Simulation summary

According to PBE, B19 TiPd (Pmma, No. 51) (+4.5% uniaxial deformation along [010], cell otherwise fixed) (remark: without LO-TO splitting) has a top zone-centre optical mode of 204 cm^-1.
According to MACE-MPA-0 (machine-learned potential), PdNiSn₂ (Pmn2₁, No. 31) (remark: without LO-TO splitting) has a top zone-centre optical mode of 188 cm^-1.
At the PBEsol level, ordered MgSe₀.₅Te₀.₅ (R3m, No. 160) (remark: without LO-TO splitting) shows a top zone-centre optical mode of 297 cm^-1.
According to r2SCAN, Sn₂CGe (Pmm2, No. 25) (remark: without LO-TO splitting) has a top zone-centre optical mode of 591 cm^-1.
According to PBE, InAlAsSb (R3m, No. 160) (fixed InGaAsSb cell) (remark: without LO-TO splitting) has a top zone-centre optical mode of 331 cm^-1.
According to MACE-MPA-0 (machine-learned potential), IrCu₃Al₈ (C2, No. 5) (remark: without LO-TO splitting) has a top zone-centre optical mode of 331 cm^-1.
According to MACE-MPA-0 (machine-learned potential), InGa₅Sc₂N₈ (P4̄2m, No. 111) (remark: without LO-TO splitting) has a top zone-centre optical mode of 661 cm^-1.
At the PBEsol level, D022 NbAl₃ (remark: without LO-TO splitting) shows a top zone-centre optical mode of 360 cm^-1.